Computed values

- PbSrPBr (R3m), +1% uniaxial strain along [1-100]: HSE06 hybrid DFT calculated lowest direct bandgap 1.970 eV
- tetragonal Al5Pt2Ti (No. 139), -1.2% axial strain in the [100] direction: PET-OMAD-S (machine-learned potential) cell volume per atom 15 Å3/atom
- trigonal BaLuO8P2 (No. 164): r2SCAN+SOC density of states within about 0.4 eV of the Fermi energy 0.814 states/eV per atom
- tetragonal CoIn5Y (No. 123): TM calculated band gap 0.0 eV